Calculated properties

According to M06-SX, Cd2Mg2STeSe2 in Amm2 (remark: doubtful: it includes the strain energy of another functional's geometry) has a mixing enthalpy with respect to Amm2 Cd₂Mg₂SSe₃ and Amm2 Cd₂Mg₂STe₃ of 15.39 meV atom⁻¹.